r²SCAN gives Hf3Zr7Ga3Sb3 (P-62m) a lattice constant a of 8.284 Å and a lattice constant c of 5.678 Å. r²SCAN gives Ag substituting for Co in C15 TiCo2 (Fd-3m) (1 in 16) a lattice constant a of 6.644 Å, a mean distance from the doped site to its 6 nearest neighbours of 2.455 Å and a change in volume per atom of 3.028 %.